rhombohedral Al$_4$C$_3$, strained +2.25% in shear between [0001] and [11$\bar{2}$0] by r2SCAN+rVV10 (remark: doubtful) → electron band mass 0.36 m₀
rhombohedral S$_2$Ta (space group R$\bar{3}$m, rhombohedral) by RPA@r2SCAN (remark: doubtful: it includes the strain energy of another functional's geometry) → E$_f$ -1.2 eV per atom [experiment: S2Ta (hexagonal): formation enthalpy = -354 kJ/mol (298 K)]
triclinic C$_7$H$_6$N$_4$S (space group P$\bar{1}$, triclinic), at 1 GPa by HSE06+D3(BJ) → computed minimum direct band gap 2.845 eV
monoclinic Al$_3$Eu$_3$Ge$_2$SiZn$_6$ (space group C2, monoclinic) by PET-OMat-S (machine-learned potential) → lowest zone-centre optic mode frequency (negative when imaginary) 65.29 1/cm
orthorhombic PtSnTe$_4$ (space group Imma, orthorhombic) by SCAN (remark: doubtful) → electronic density of states near the Fermi level (within about 0.4 eV) 0.359 states/eV per atom
tetragonal MgMnZn (space group P4/nmm, tetragonal) by PBEsol → E$_f$ 0.0 eV per atom
AmBi (space group R-3m) by SCAN+rVV10 (remark: doubtful: it includes the strain energy of another functional's geometry) → E$_f$ -0.7 eV per atom
Ba2Si3O8 (space group P21), -0.75% biaxial strain in the (001) plane by PET-OMAD-S (machine-learned potential) → E(ε) − E(0) 0.539 meV per atom, average in-plane stress (σ$_{xx}$ + σ$_{yy}$)/2 (tensile > 0) -0.744 GPa